Calculated properties

compound  case  functional  E_strain [meV/atom]  stress in shear [GPa]
cubic TaKO3  +5.4% shear deformation between [001] and [110]  BLYP  11.92  5.303